ωB97M-V//ωB97X-D3(BJ) predicts that gaseous Ir(OMe) (name: methoxoiridium) (remark: not a one-electron transition, so may not be a spectrum's first strong band) has a cation relaxation energy (E_relaxed − E_neutral geometry) of -0.06 eV.
ωB97M-V//ωB97X-D3(BJ) predicts that gaseous Re(NMe2) (name: (dimethylamido)rhenium) (remark: a ground state's spin is unsure) has a cation relaxation energy (E_relaxed − E_neutral geometry) of -0.03 eV.
ωB97M-V//ωB97X-D3(BJ) predicts that gaseous TeH(OMe) (name: hydrido(methoxo)tellurium) has a cation relaxation energy (E_relaxed − E_neutral geometry) of -0.32 eV.
ωB97M-V//ωB97X-D3(BJ) gives gaseous AlH2Et (name: ethyldihydridoaluminium) a cation relaxation energy (E_relaxed − E_neutral geometry) of -0.92 eV.
ωB97M-V//ωB97X-D3(BJ) predicts that gaseous P(SH)3 (name: tris(sulfanyl)phosphine) has a cation relaxation energy (E_relaxed − E_neutral geometry) of -0.36 eV.
ωB97M-V//ωB97X-D3(BJ) predicts that gaseous SnCl3(NSi2H6) (name: trichloro(disilylamido)tin) (remark: the ion is at best metastable) has a cation relaxation energy (E_relaxed − E_neutral geometry) of -0.67 eV.
ωB97M-V//ωB97X-D3(BJ) gives gaseous BCl2(StBu) (name: (tert-butanethiolato)dichloroborane) a cation relaxation energy (E_relaxed − E_neutral geometry) of -0.44 eV.
ωB97M-V//ωB97X-D3(BJ) predicts that gaseous V(NMe2) (name: (dimethylamido)vanadium) has a cation relaxation energy (E_relaxed − E_neutral geometry) of -0.12 eV and a ΔE_relax (anion, neutral geometry → anion geometry) of -0.04 eV.
ωB97M-V//ωB97X-D3(BJ) predicts that gaseous MoO2F2 (name: difluorodioxomolybdenum) has a cation relaxation energy (E_relaxed − E_neutral geometry) of -0.34 eV and a ΔE_relax (anion, neutral geometry → anion geometry) of -0.94 eV.
ωB97M-V//ωB97X-D3(BJ) predicts that gaseous ReO2F3 (name: trifluorodioxorhenium) has a cation relaxation energy (E_relaxed − E_neutral geometry) of -0.72 eV and a ΔE_relax (anion, neutral geometry → anion geometry) of -0.54 eV.
ωB97M-V//ωB97X-D3(BJ) gives gaseous Te(SiMe3)Cl (name: chloro(trimethylsilyl)tellurium) a cation relaxation energy (E_relaxed − E_neutral geometry) of -0.24 eV and a ΔE_relax (anion, neutral geometry → anion geometry) of -1.14 eV.
ωB97M-V//ωB97X-D3(BJ) predicts that gaseous Co(SiH3) (name: (silyl)cobalt) has a cation relaxation energy (E_relaxed − E_neutral geometry) of -0.20 eV.